First-principles data

When subsurface interstitial O under the Ru(10-11) surface (1.5 O atoms/nm², most stable site 2.15 to 4.3 Å deep) is calculated with rev-vdW-DF2, the O vibrational frequency (lowest of three modes, frozen lattice) is 592 cm⁻¹, the O vibrational frequency (second highest of three modes, frozen lattice) is 611 cm⁻¹ and the highest of the three vibrational frequencies of O (host atoms fixed) is 712 cm⁻¹.

When O adsorbed on Al-terminated RuAl(100) (least strongly bound atom of the O adlayer (9.8 nm⁻², 7 per cell), lowest-energy site, other adatoms remaining on the surface) is calculated with rev-vdW-DF2 (remark: the layer reconstructs the surface, and other reconstructions may be lower), the O vibrational frequency (lowest of three modes, frozen lattice) is 310 cm⁻¹, the O vibrational frequency (second highest of three modes, frozen lattice) is 444 cm⁻¹ and the highest of the three vibrational frequencies of O (host atoms fixed) is 642 cm⁻¹.

When an excess oxygen atom in a-Ru70Ta30 (in one cell, at the most stable site, with nearby atoms Ta 2.02, Ta 2.07, Ta 2.09, Ru 2.27 Å away) is calculated with DFT-r2SCAN (remark: a most stable site has a host atom moved to another place, and a lower one may have been missed; a learned potential made the glass), the O vibrational frequency (frozen host, lowest of three modes) is 179 cm⁻¹, the second-highest of the three vibrational frequencies of O in the frozen host is 474 cm⁻¹ and the highest of the three O vibrational frequencies with host atoms fixed is 541 cm⁻¹.